Within PBEsol, FeGeAl in I4mm is found to have an orbital moment of the most magnetic element of 0.027 Bohr magnetons.

Within LDA, CrMn2Co in Fm-3m (+2.4% (110) biaxial strain, out-of-plane dimension fixed) (remark: doubtful) is found to have an orbital moment of the most magnetic element of 0.020 Bohr magnetons, an energy relative to the unstrained structure of 19.45 meV/atom and a ⟨σ_∥⟩ (tension positive) of 11.61 GPa.

Within r2SCAN, LiMnSb in P4/nmm (remark: not the ground state; doubtful) is found to have an orbital moment of the most magnetic element of 0.014 Bohr magnetons.

VMn2Si in P4/mmm (biaxial ε_∥ = -1.5%, (001) plane) was studied in PBEsol, where its orbital moment of the most magnetic element equals 0.009 Bohr magnetons, its energy relative to the unstrained structure equals 7.503 meV/atom and its ⟨σ_∥⟩ (tension positive) equals -7.035 GPa.

Within PBEsol, CaCoNiGe2 in I-4m2 is found to have an orbital moment of the most magnetic element of 0.042 Bohr magnetons, an isotropic Poisson ratio (VRH) of 0.279, a speed of sound (longitudinal, polycrystalline) of 5.176 km/s, an aggregate shear-wave velocity V_S of 2.865 km/s and a Debye temperature (elastic) of 378.0 K.

Within WC, Mn2CoIn in F-43m (remark: doubtful) is found to have an orbital moment of the most magnetic element of 0.020 Bohr magnetons.

Within r2SCAN, CaFe2Si2 in I4/mmm (remark: doubtful) is found to have an orbital moment of the most magnetic element of 0.055 Bohr magnetons.

FeNi2Ga in P4/mmm (under 7.5 GPa pressure) was studied in PBEsol, where its orbital moment of the most magnetic element equals 0.082 Bohr magnetons.

ZnNi5 in Cmmm was studied in r2SCAN (remark: doubtful), where its orbital moment of the most magnetic element equals 0.041 Bohr magnetons.

Within LDA, Ru2CoPtNi2 in P4mm is found to have an orbital moment of the most magnetic element of 0.027 Bohr magnetons, an isotropic Poisson ratio (VRH) of 0.294, a speed of sound (longitudinal, polycrystalline) of 6.082 km/s, an aggregate shear-wave velocity V_S of 3.286 km/s and a Debye temperature (elastic) of 478.6 K.

Mn2AgAl3 in P4/mmm was studied in PBEsol, where its orbital moment of the most magnetic element equals 0.029 Bohr magnetons, its isotropic Poisson ratio (VRH) equals 0.303, its speed of sound (longitudinal, polycrystalline) equals 5.868 km/s, its aggregate shear-wave velocity V_S equals 3.117 km/s and its Debye temperature (elastic) equals 433.2 K.

Within rVV10, CrPd2Ag in P4/mmm (under 4 GPa pressure) is found to have an orbital moment of the most magnetic element of 0.016 Bohr magnetons.

FePt2Rh in I-4m2 was studied in PBEsol, where its orbital moment of the most magnetic element equals 0.056 Bohr magnetons.

MnFe3Co3Pt in P4mm was studied in LDA (remark: not the ground state; doubtful), where its orbital moment of the most magnetic element equals 0.081 Bohr magnetons and its isotropic Poisson ratio (VRH) equals 0.227.

MnRhCoSi in F-43m was studied in LDA, where its orbital moment of the most magnetic element equals 0.034 Bohr magnetons.

Within PBEsol, Ti2CrN3 in I4/mmm is found to have an orbital moment of the most magnetic element of -0.037 Bohr magnetons, an isotropic Poisson ratio (VRH) of 0.247, a speed of sound (longitudinal, polycrystalline) of 9.483 km/s, an aggregate shear-wave velocity V_S of 5.494 km/s and a Debye temperature (elastic) of 871.4 K.